short-circuited W(110)/Hf0.5Zr0.5O2(001)/W(110) capacitor with a polar Pca2_1 film, 8 cation layers thick, ordered alloy, bcc W strained to match the film, abrupt interfaces, single domain, polarization relative to cubic fluorite, 1/2 extra H per outermost cation at the top interface, P pointing away from that interface / HSE06 band edges on the r²SCAN+rVV10 line-up (remark: this method missed its lab check) / electron barrier (interface that the polarization points away from) 2.26 eV / electron barrier (interface that the polarization points toward) 2.34 eV / hole barrier (interface that the polarization points away from) 3.51 eV / hole barrier (interface that the polarization points toward) 3.44 eV